Simulation summary

Formula & Space group & System & Functional & Result \\
\hline
Pd2AgCuIn & R3m & - & BEEF-vdW & average DOS within approximately ±0.4 eV of the Fermi level 0.492 states/eV per atom \\
C2 Ga1 P1 Zr4 & P-6m2, hexagonal & Hf_{Zr} defect (site 2 of 2), 6.25% Hf-doped & GGA-PBEsol & average DOS within approximately ±0.4 eV of the Fermi level 0.429 states/eV per atom \\
AlB2-type TaB2 & P6/mmm & - & HSE & average DOS within approximately ±0.4 eV of the Fermi level 0.291 states/eV per atom \\
Au2 Cu5 Pd4 & C2/m, monoclinic & - & GGA-PBEsol & average DOS within approximately ±0.4 eV of the Fermi level 0.451 states/eV per atom; G_VRH 48.93 GPa; polycrystalline Young's modulus (Hill) 134.7 GPa; Voigt-Reuss-Hill Poisson ratio ν_VRH 0.377; longitudinal sound speed in the polycrystalline material 4.431 km s⁻¹; speed of sound (shear waves, polycrystal) 1.971 km s⁻¹ \\
Mg1 Pt5 Sn1 & P4/mmm, tetragonal & Mg_{Pt}^{0} defect (12-fold site), 28 atoms/cell & TM & average DOS within approximately ±0.4 eV of the Fermi level 0.472 states/eV per atom \\
Pt1 Te2 & P-3m1, trigonal & Al_{Pt} defect, 1 in every 9 substituted & HSE & average DOS within approximately ±0.4 eV of the Fermi level 0.201 states/eV per atom \\
C2 N1 Si3 W6 & P2, monoclinic & - & HSE & average DOS within approximately ±0.4 eV of the Fermi level 0.335 states/eV per atom; ΔH_mix relative to W2SiN (Pmm2) and W2SiC (Pmm2) -10.48 meV/atom \\
Hf2Fe2IrRhAlIn & I212121 & - & GGA-PBEsol & average DOS within approximately ±0.4 eV of the Fermi level 0.354 states/eV per atom; ΔH_mix relative to Hf2Fe2IrRhAl2 (P-4m2) and Hf2Fe2IrRhIn2 (P-4m2) 2.805 meV/atom \\